Crystal; Symmetry; System; measured; Method; Remark; Result
AgRbF₃; Pm-3m; -0.5% uniaxial deformation along [111]; -; LDA; -; calculated band gap 0.00 eV
SnSiO₄; I-4; -; -; GGA-PBE; -; electron effective mass m* 0.62 m_0
PbRuBa₂O₆; P4/mmm; +3.6% uniaxial deformation along [100]; -; GGA-PBEsol; doubtful; "density of states within about 0.2 eV of the Fermi energy 0.173 states/eV per atom; spin polarisation of the electronic states near the Fermi level -18.73 %"
β-quartz GeO2; P6222; -; GeO2 (amorphous): density = 3600 kg/m³; GGA-PBE; -; "D_calc 3.445 g/cc; average nearest-neighbor distance 1.751 Å; cell parameter a 5.421 Å; lattice parameter c 5.944 Å; minimum pair distance r_min around Ge sites 1.751 Å"
vacancy-ordered double perovskite Cs2SnCl6; Fm-3m; -; -; GGA-PBEsol; -; electron effective mass m* 0.55 m_0
ZnCdSe₂; P3m1; -; -; GGA-PBEsol; doubtful; "average electronic part of the relative permittivity 8.189; static refractive index n(0) averaged over directions 2.862"
rutile HfO₂; -; -; HfO2 (monoclinic, P21/c): band gap = 5.7 eV; B3LYP; -; calculated band gap 5.83 eV
Ni₂In₃; P-3m1; -; -; GGA-PBE; -; "density of states within about 0.2 eV of the Fermi energy 0.344 states/eV per atom; Drude ħω_p (rms average over x, y and z) 4.995 eV; intraband plasma energy for polarisation parallel to the basal plane 5.346 eV; free-carrier plasma energy in the c direction 4.207 eV; ⟨ρλ⟩ (orientational average) 14.63 10⁻¹⁶ Ω m²; basal-plane resistivity scaling figure of merit (ρ0λ) 13.00 10⁻¹⁶ Ω m²"
Al₂Ga₃ScP₆; P3m1; -; -; PET-MAD-S 1.6+D3(BJ) (machine-learned potential); -; formation energy -0.65 eV per atom
ZrHf₆N₇; C2/m; biaxial ε∥ = +2.4%, (001) plane; -; r²SCAN; -; "density of states within about 0.4 eV of the Fermi energy 0.314 states/eV per atom; strain energy Es 21.43 meV/atom; half-trace of the in-plane stress tensor (compression negative) 12.22 GPa"
Sc₂PbB₂O₇; R32; -1% uniaxial deformation along [0001]; -; PET-OMAD-S (machine-learned potential); -; "strain energy Es 0.272 meV/atom; stress along the uniaxial loading direction (positive for tension) -0.550 GPa"
NbWMo2S8; Pmm2; at 3 GPa; -; PBE+D3(BJ); -; "cell parameter a 3.163 Å; cell parameter along the b axis 11.60 Å; lattice parameter c 5.483 Å; D_calc 5.989 g/cc; average nearest-neighbor distance 2.399 Å; shortest S–X distance (X in the first shell) 2.394 Å"